Simulation summary

Calculations on Y5Nb2O12 in C2/m with r²SCAN yield a lattice constant a of 12.35 Å, a unit-cell parameter b of 5.862 Å, a lattice parameter c of 7.379 Å, a density ρ of 5.361 g/cm3, a mean nearest-neighbour distance of 2.127 Å and a β (conventional cell) of 107.5 degrees.

With HSE, we obtain for Cu5Hg in Cmmm a calculated band gap E$_g$ of 0.00 eV.

Calculations on Ni$_2$FePt$_2$Si$_2$ in C2/m (UUD spin structure) with HSE yield a calculated band gap E$_g$ of 0.00 eV.

With LDA, we obtain for C28H18N6 in P-1 (remark: doubtful: it includes the strain energy of another functional's geometry) a heat of formation of 0.06 eV atom⁻¹.

With HSE, we obtain for BiCd$_2$PS$_6$ in Cmc2$_1$ a calculated band gap E$_g$ of 1.94 eV.

With PET-MAD-S 1.6 (machine-learned potential), we obtain for Ga$_3$ZnCa in I$\bar{4}$m2 (remark: without LO-TO splitting) a highest-frequency Γ mode without LO–TO splitting of 245 cm⁻¹.

Calculations on Zr3VC2P2 in P-3m1 with r²SCAN yield a density ρ of 5.849 g/cm3, a mean nearest-neighbour distance of 2.354 Å, a lattice constant a of 3.370 Å, a lattice parameter c of 23.69 Å and an avg. NN distance at the Zr site (3 neighbors) of 2.330 Å.

Calculations on plutonium monosilicide in Pnma with HSE yield a density of states within about 0.2 eV of the Fermi energy of 0.292 states/eV per atom, a degree of spin polarisation around E$_F$ of 25.09 % and a max. atomic spin moment m$_s$ of 5.062 μ_B.

With MS-PBEl, we obtain for GaMn$_3$ in P6$_3$/mmc a magnetic moment of 1.36 μB/atom. When GaMn3 (tetragonal D0_22, I4/mmm) is measured, the saturation moment per atom is 0.25 μB (approximate value).

Calculations on FeTi2S4 in Fd-3m (at 4 GPa) with GGA-PBEsol yield an average volume per atom of 16.5 Å³ per atom.

Calculations on C$_{13}$H$_6$F$_3$I$_2$N in P2$_1$2$_1$2$_1$ (external pressure of 6 GPa) with r2SCAN+D3(BJ) (remark: doubtful: the cell isn't fully relaxed) yield an electron effective mass m* of 3.07 m₀.

Calculations on Ce2CuO4 in I4/mmm with LDA (VWN) yield a magnetic moment of 0.17 μB/atom.

Calculations on PbZnH$_6$ in R$\bar{3}$m (keeping the NiPbH$_6$ lattice) with TASK yield a density of states within about 0.2 eV of the Fermi energy of 0.161 states/eV per atom.

With HLE17, we obtain for Li$_2$Ba$_2$AsBi in P$\bar{6}$m2 (keeping the Li$_2$Ba$_2$SbBi lattice) (remark: doubtful) an electron effective mass m* of 0.28 m₀.

Calculations on Ga$_2$In$_2$S$_3$Te in Pm with HSE (remark: doubtful: it includes the strain energy of another functional's geometry) yield a heat of formation of -0.52 eV atom⁻¹.

Calculations on Mo$_6$Nb$_5$Ta in Immm (under biaxial strain of +1.5% in the (100) plane) with SevenNet-0 (machine-learned potential) yield an average volume per atom of 17.1 Å³ per atom.